Simulation summary

Formula  Symmetry  System  Functional  Result
Ru3Ir  Imm2  (100) surface, 8.1 Å film  GGA-PBEsol  specific surface energy 3.9 J/m²
CaAgGaSb2  P3m1  (11-20) surface, 9.1 Å film  GGA-PBEsol  electron affinity (EA) 3.9 eV